With r²SCAN+rVV10, we obtain for the reaction Si-CH3 + H2 → Si-H + CH4 of one molecule with one Si-CH3 bond in organosilicate glass (SiCOH) with CH3/Si = 1 (Si22C22O33H66 model) (single typical site: bond length 1.85 Å, Si under attack with 3 O and 1 C neighbors, departing C with 3 H and 1 Si neighbors and angles to the bond of 110°, 111° and 112°) (remark: this method missed its lab check on reaction energies; the glass is a bond-switching model) an energy of reaction (referenced to the free gas and pristine glass, with the byproduct desorbed to the gas phase, negative when favorable) of -0.05 eV.
Calculations on the reaction between adsorbed cyclo[C(C(CH3)2)CHCHC(CH2)CHCH] and adsorbed O that yields adsorbed cyclo[C(C(CH2)(CH3))CHCHC(CH2)CHCH] and OH on Ru(0001) with optB88-vdW//rev-vdW-DF2 (remark: not checked against measurements) yield a reaction energy with each species adsorbed separately of 0.35 eV.
With RPBE//rev-vdW-DF2, we obtain for the reaction BH3* + Cl* → BH2* + HCl* on Mo(110) precovered with 8.9 Cl per nm² (1.12 nm² cell) (remark: not checked against measurements; the layer rearranges into a higher form than its reference, and a lower one may exist) a reaction energy with each species adsorbed separately of -0.41 eV.
Calculations on the reaction CH3CH2OH* + F* → CH3CH2O* + HF* on W(110) with rev-vdW-DF2 (remark: not checked against measurements) yield a reaction energy with each species adsorbed separately of 0.09 eV.
Calculations on the reaction CHCHCHC* → CCHCHC* + H* on Ni(111) with RPBE//rev-vdW-DF2 (remark: not checked against measurements) yield a reaction energy with each species adsorbed separately of -0.03 eV.
With rev-vdW-DF2//r²SCAN+rVV10, we obtain for the etch step *RhBr2 + *Br → RhBr3(g) (the Rh is an adatom, and takes Br from the terrace) on Rh(111) with 4.0 Br/nm² on the terrace (cell area 0.99 nm²) (remark: not checked against measurements; its electronic state is in doubt; r2SCAN+rVV10's magnetism here may be an artefact; the product is barely a minimum) an E_rxn to the adsorbed product state of 0.67 eV.
Calculations on the reaction [C2F3O2]* + Ru(tmm)(CO)3 → [C2F3O2]Ru(tmm)(CO)2* + CO (Ru(tmm)(CO)3 = tricarbonyl(trimethylenemethane)ruthenium) at a full inhibitor layer of CF3COOH (bound by CF3COOH + OH* → C2O2F3* + H2O; 3.4 per nm²), less one molecule per cell, on amorphous SiO2 with 4.1 OH/nm² (supercell area of 1.45 nm²) with HSE06-D3(BJ)//r²SCAN+rVV10 (remark: not checked against measurements; one patch of a glass that a learned potential made; the slab has a lower form) yield a reaction energy with the products still adsorbed, referenced to the separated reactants of 1.11 eV and a reaction energy including product desorption, relative to the separated reactants of 1.30 eV.
With r²SCAN+rVV10//rev-vdW-DF2, we obtain for the elementary step cyclo[CH(SiI3)CHCHCHCH]* → C5H5* + SiI3* on C49-TiSi2(021) (Si termination, cell axes a < c < b) (remark: not checked against measurements; the surface itself rearranges; an adsorbate has partly split) a reaction energy with each species adsorbed separately of -0.30 eV.
With r²SCAN+rVV10, we obtain for the reaction Si-H* + SiMe3(NMe2) → Si-SiMe3* + HNMe2 (SiMe3(NMe2) = (dimethylamino)trimethylsilane) on Si(100)-(2×1), with one OH and one H on each dimer, and every OH on the same side of the row (1.18 nm² cell) (remark: not checked against measurements) a reaction energy with the products still adsorbed, referenced to the separated reactants of -0.23 eV, a reaction energy including product desorption, relative to the separated reactants of 0.09 eV and a product desorption energy of 0.31 eV.
Calculations on splitting of CHCHCHCCO* into co-products CHCHCH* and CCO* on the (111) face of copper with r²SCAN+rVV10//rev-vdW-DF2 (remark: not checked against measurements) yield a reaction energy with each species adsorbed separately of 0.06 eV.